a-Si$_{3}$N$_{4}$ with 4.3 NH$_{2}$/nm² and 4.3 NH/nm², reaction WF6 → WF5* + F* (opening one of the surface's Si-N bonds), lateral cell area: 1.16 nm² / HSE06-D3(BJ)//r²SCAN+rVV10 (remark: not checked against measurements; its edge-sharing tetrahedra may be unusually reactive; one patch of a glass that a learned potential made; the slab has a lower form) / reaction energy before product desorption, relative to the separated reactants -1.67 eV
ZrSi (zirconium monosilicide) [Cmcm], atomic site-swapping disorder, degree of long-range order η = 0.75, 1 for perfect order, 0 for a random alloy, no lattice vibrations, isotropic average / PBEsol + Kubo-Greenwood (remark: not checked against measurements; the lattice partly rebuilt itself on relaxing; a cell changed shape, which a film might not allow) / electrical resistivity in the T → 0 limit 178 uOhm cm
hydroxylated monoclinic HfO$_{2}$($\bar{1}$11) surface (2.3 terminal OH/nm², 2.3 bridging OH/nm²), Zn atom (bonded to 2 C, and to 2 O of the surface) of intact adsorbed ZnEt2, surface concentration Γ = 0.76 nm⁻² / r²SCAN ΔSCF on r²SCAN+rVV10 geometries (remark: its lab check passed, but had no case like this; its calibration, in a metal, may not carry over) / Zn 2p3/2 core-electron binding energy (CEBE) from the adsorbate-free substrate's vacuum level on a scale anchored to one measured line 1026.17 eV
SiH2(NHtBu)2 adsorbed on fluorinated wurtzite ZnO(10-10), with 11.9 F per nm², adsorbed without dissociation, 0.50/nm² / r²SCAN+rVV10 (remark: the surface is metastable, as it has a lower form; a bond of the surface opens) / q$_{ads}$ (Bader, net) 0.27 e / vacuum level shift upon adsorption -0.87 eV
the gas-phase reaction CoHF → Co + HF / PBE0-D3(BJ) (remark: not checked against measurements) / enthalpy of reaction at 298 K 156.6 kJ/mol / ΔS$_{rxn}$ at 298 K and 1 bar 110 J/(mol K)
substitutional Hf on the Mo site next to Te vacancy in freestanding 2H-MoTe$_{2}$ monolayer / HSE06 (remark: the spin is unsure; may be a broken-symmetry spin state; such sites, shapes and spins missed their lab check) / spin magnetic moment per supercell, charge state 0 0.0 μB
α-quartz silica, Sb atom occupying a Si lattice site (SbSi) / HSE06 (remark: this method missed its lab check on levels) / zero-phonon line energy E$_{ZPL}$ for capture of a hole by the defect with charge -1 3.96 eV / relaxation energy E$_{rel}$ (hole capture, initial charge -1) 1.44 eV / mean energy of the phonons coupled to hole capture by a centre of charge -1 79 meV / E$_{em}$ (radiative h⁺ capture, initial charge -1) 2.52 eV / emission FWHM at 300 K for hole capture in charge state -1 0.83 eV
a-InGaZnO (In:Ga:Zn = 3:1:1), O atom (bonded to 2 In and 1 Ga; 2.65 Å from the defect) at an O vacancy (charge +2; the missing O was bonded to 3 In; nearest metals In at 2.6 Å, In at 2.6 Å, In at 2.7 Å, In at 3.1 Å and In at 3.5 Å) / r²SCAN (remark: such values missed their lab check; a learned potential made the glass) / ¹⁷O NMR quadrupolar coupling parameter C_Q 4.67 MHz / electric-field-gradient (EFG) asymmetry η 0.39